GaAl3P2As2 (#38)
functional: SCAN
volume per atom: 21.5 A^3/atom

SrAu2AgGe (#44)
functional: HSE
remark: doubtful: it includes the strain energy of another functional's geometry
ΔE_f: -0.40 eV atom⁻¹

Ga6AlP6As (#160), Hg_Ga center (site 3 of 6), substitution level 1/18
functional: r2SCAN+D4+SOC
calculated maximum gap around the Fermi energy: 1.262 eV
calculated HOMO-LUMO gap: 0.000 eV

AlGeTe3, neutral V_Al center in a sheet, 40 atoms/cell
functional: r²SCAN
remark: doubtful
M_tot per cell: 3 Bohr magnetons